First-principles data

| crystal | space group | case | functional | remark | result |
|---|---|---|---|---|---|
| monoclinic hafnium dioxide | P2<sub>1</sub>/c | Cu<sub>i</sub>-S<sub>O</sub> associate | HSE06 | a level of S_O–Cu_i may be missing | E<sub>bind</sub> (> 0 is attractive) for S<sub>O</sub><sup>••</sup> + Cu<sub>i</sub><sup>••</sup> ⇌ (S<sub>O</sub>-Cu<sub>i</sub>)<sup>••••</sup> -0.53 eV; E<sub>bind</sub> (> 0 is attractive) for S<sub>O</sub><sup>×</sup> + Cu<sub>i</sub><sup>••</sup> ⇌ (S<sub>O</sub>-Cu<sub>i</sub>)<sup>••</sup> 0.50 eV; E<sub>bind</sub> (> 0 is attractive) for S<sub>O</sub><sup>×</sup> + Cu<sub>i</sub><sup>•</sup> ⇌ (S<sub>O</sub>-Cu<sub>i</sub>)<sup>•</sup> 0.79 eV; E<sub>bind</sub> (> 0 is attractive) for S<sub>O</sub><sup>×</sup> + Cu<sub>i</sub>′ ⇌ (S<sub>O</sub>-Cu<sub>i</sub>)′ 0.97 eV |
| monoclinic ZrO2 | P21/c | Ga on Zr's site next to a vacancy of O | r²SCAN | - | E<sub>bind</sub> (> 0 is attractive) for Ga<sub>Zr</sub><sup>×</sup> + V<sub>O</sub><sup>••</sup> ⇌ (Ga<sub>Zr</sub>-V<sub>O</sub>)<sup>••</sup> 0.88 eV; E<sub>bind</sub> (> 0 is attractive) for Ga<sub>Zr</sub>′ + V<sub>O</sub><sup>••</sup> ⇌ (Ga<sub>Zr</sub>-V<sub>O</sub>)<sup>•</sup> 1.17 eV; E<sub>bind</sub> (> 0 is attractive) for Ga<sub>Zr</sub>′ + V<sub>O</sub><sup>×</sup> ⇌ (Ga<sub>Zr</sub>-V<sub>O</sub>)′ 1.41 eV; E<sub>bind</sub> (> 0 is attractive) for Ga<sub>Zr</sub>′ + V<sub>O</sub>′ ⇌ (Ga<sub>Zr</sub>-V<sub>O</sub>)′′ 1.31 eV |